First-principles data

Compound & Symmetry & Method & Remark & ΔE$_{f}$ [eV per atom] \\
\hline
B7NAs6 & I-4m2 & r2SCAN & - & 0.0 \\
CuNCO & #63 & r2SCAN+rVV10 & doubtful: it includes the strain energy of another functional's geometry & 0.3 \\
CaIn$_{2}$Te$_{4}$ & #66 & LAK & doubtful: it includes the strain energy of another functional's geometry & -0.8 \\
Y$_{3}$Ru$_{2}$Cd & #123 & r2SCAN & - & -0.4 \\